Ta₈NbMo₂ (#12) / r2SCAN meta-GGA / colour CIELAB (L*): 76 / colour CIELAB (a*): 1 / colour CIELAB (b*): 1 / colour CIELAB (C*): 2
Zr2CrNi9 (P4/mmm) / r2SCAN meta-GGA / colour CIELAB (L*): 83 / colour CIELAB (a*): 1 / colour CIELAB (b*): 0.00 / colour CIELAB (C*): 1